Q: What does r²SCAN give for Ta2CrMn3 (R-3m) (remark: metallic, and in good metals electrons carry most of the heat)?
A: The Pugh ratio (K/G) is 1.35, the speed of sound (longitudinal) is 5.28 km s⁻¹, the shear wave velocity is 3.22 km s⁻¹, the mean acoustic wave velocity is 3.56 km s⁻¹, the Debye temperature θD is 441 K and the κ_min is 1.1 W/m-K.

Q: What does r²SCAN give for bradleyite (Na3Mg(CO3)(PO4))?
A: The Pugh ratio (K/G) is 3.13, the speed of sound (longitudinal) is 5.98 km s⁻¹, the shear wave velocity is 2.83 km s⁻¹, the mean acoustic wave velocity is 3.18 km s⁻¹, the Debye temperature θD is 420 K and the κ_min is 1.3 W/m-K.

Q: What does r²SCAN give for YTi2Sn (Cmcm) (remark: metallic, and in good metals electrons carry most of the heat)?
A: The Pugh ratio (K/G) is 1.65, the speed of sound (longitudinal) is 5.29 km s⁻¹, the shear wave velocity is 3.06 km s⁻¹, the mean acoustic wave velocity is 3.40 km s⁻¹, the Debye temperature θD is 359 K and the κ_min is 0.80 W/m-K.

Q: What does r²SCAN give for Sc3TeSe (P21/m) (remark: metallic, and in good metals electrons carry most of the heat)?
A: The Pugh ratio (K/G) is 2.13, the speed of sound (longitudinal) is 4.78 km s⁻¹, the shear wave velocity is 2.57 km s⁻¹, the mean acoustic wave velocity is 2.87 km s⁻¹, the Debye temperature θD is 302 K and the κ_min is 0.69 W/m-K.